{"formula": "magnesium lanthanum phosphide MgLa2P2", "sg": "P4/mbm, No. 127", "case": "(100) face, 11.5 Å thick layer", "xc": "hybrid DFT (HSE06)", "theoretical band gap [eV]": 0.00}
{"formula": "SrYCuSe3", "sg": "Cmcm", "case": "Pd substituting for Cu, 16.7% Pd", "xc": "DFT (r2SCAN)", "theoretical widest gap near the Fermi level [eV]": 1.320, "theoretical gap between filled and empty levels [eV]": 0.000}